Calculated properties

Compound & Space group & Case & Theory & Remark & Result \\
\hline
Li2AgGa3O6 & C2/m & - & HSE & doubtful: the cell and its end members may not have kept one structure & mixing energy relative to AgGaO2 and LiGaO2 in the R-3m structure 141.6 meV atom⁻¹ \\
K3TeO4Cl & P-43m & - & MACE-MPA-0 (machine-learned potential) & without LO-TO splitting & highest optical phonon frequency at Γ 720 cm^-1 \\
HfMoCo4 & F-43m & - & optB88-vdW & - & formation energy from the elements -0.16 eV atom⁻¹ \\
Hf2ZrS2Se2Te2 & C2/m & - & rVV10 & - & average DOS within approximately ±0.4 eV of the Fermi level 0.207 states/eV per atom; polycrystalline shear modulus in the Voigt-Reuss-Hill approximation 19.68 GPa; aggregate Young's modulus Y (VRH) 48.54 GPa; max. Γ phonon freq. (computed cell) 302.8 cm^-1; mixing energy relative to Hf3S2Se2Te2 and Zr3S2Se2Te2 in the C2/m structure -6.809 meV atom⁻¹; Hill-averaged Poisson ratio 0.233 \\
Cu2SnBr6 & R-3 & - & PBEsol+D3(BJ) & - & theoretical minimum vertical band gap 0.199 eV \\
TaMoPt2Al4 & Pmmm & - & GGA-PBEsol & without LO-TO splitting & highest optical phonon frequency at Γ 379 cm^-1 \\
In2AlGa3P6 & P1 & - & r2SCAN+D3(BJ)-ATM & - & theoretical band-gap energy 1.91 eV \\
AgAl3P2Te2 & P-4m2 & - & GGA-PBEsol & - & theoretical band-gap energy 0.47 eV \\
Ga3AlN4 & P3m1 & (0001) plane strained biaxially by +1.2% & DFT-LDA & - & strain-induced change in total energy 4.209 meV atom⁻¹; average in-plane stress (σxx + σyy)/2 (tensile > 0) 5.322 GPa \\
CsK3Ag2Sb2 & Pm & - & r²SCAN & - & volume per atom 36.5 A^3/atom \\
D022 TaNi3 & I4/mmm & (100) plane strained biaxially by -2.4% & HSE & without LO-TO splitting & highest optical phonon frequency at Γ 269 cm^-1 \\
Hf3ZrIn2 & P-3m1 & - & HSE & - & longitudinal sound speed in the polycrystalline material 4.118 km s⁻¹; polycrystalline transverse sound velocity 2.250 km s⁻¹; Debye temperature from elastic constants 267.0 K \\
ScCu5 & F-43m & - & HSE & doubtful: it includes the strain energy of another functional's geometry & formation energy from the elements -0.14 eV atom⁻¹ \\
Al2PBi & Pmc21 & - & r²SCAN & - & hole eff. mass (directional harmonic avg.) 0.268 m0 \\
Y2Pt3PdSi2 & P3m1 & same cell size and shape as Y2Pt3PdGa2 & r²SCAN & - & theoretical band-gap energy 0.00 eV \\
GeSi2C2Sn & P3m1 & - & GGA-PBEsol & - & lowest zone-center optical phonon frequency (negative if imaginary) 90.34 cm^-1; phonon-limited basal-plane resistivity at room temperature 27.38 μΩ-cm; phonon-limited electrical resistivity ρc at room temperature 51.95 μΩ-cm; electronic mean free path at room temperature 9.836 nm \\
distrontium germanide (Sr2Ge) & Fm-3m & uniaxially strained by -0.5% along [111] & MGGAC & - & theoretical band-gap energy 0.77 eV \\
lanthanum orthoantimonate (LaSbO4) & Cmmm & - & DFT-LDA & - & volume per atom 14.4 A^3/atom \\
ZnMg3SeTe3 & Pmm2 & - & r2SCAN+rVV10 & - & formation energy from the elements -0.96 eV atom⁻¹ \\
ZnHg3Se4 & Amm2 & - & r²SCAN & - & average distance between Zn and its 4 nearest neighbours 2.499 Å \\
ilmenite-type lithium niobate & R-3 & under +4.5% shear between [1-100] and [11-20] & HISS & - & lowest zone-center optical phonon frequency (negative if imaginary) 139.0 cm^-1 \\
stannite-type Cu2HgSnS4 & - & - & r²SCAN & - & volume per atom 21.3 A^3/atom \\
Zr3Mn2Pd & P4/mmm & - & GGA-PBEsol & - & formation energy from the elements -0.30 eV atom⁻¹ \\
Ca2CuSi & Amm2 & same cell size and shape as Ca2IrSi & OFR2 & - & theoretical band-gap energy 0.00 eV \\
HfTa2W3 & Cmm2 & same cell size and shape as TiTa2W3 & r²SCAN & - & electron-phonon resistivity at 300 K 27.6 μΩ-cm \\
MgCuNi2C & P4/mmm & - & DFT-LDA & - & volume per atom 10.8 A^3/atom \\
HfRh2Pt & P4/mmm & - & HSE12 & - & volume per atom 15.1 A^3/atom \\
SnSiO4 & Pnc2 & - & SevenNet-0+D3(BJ) (machine-learned potential) & - & formation energy from the elements -2.14 eV atom⁻¹ \\
TiGaAl & P4/nmm & same cell size and shape as HfGaAl & vdW-DF-cx & - & average DOS within approximately ±0.2 eV of the Fermi level 0.573 states/eV per atom \\
Sn5Ge2Si3 & R3m & - & rev-vdW-DF2 & - & formation energy from the elements 0.19 eV atom⁻¹ \\
RbBrF6 & R-3m & +1.5% biaxial strain in the (10-10) plane & TM & - & theoretical minimum vertical band gap 3.803 eV \\
V2Zn3 & P-1 & - & HISS & - & theoretical band-gap energy 0.00 eV \\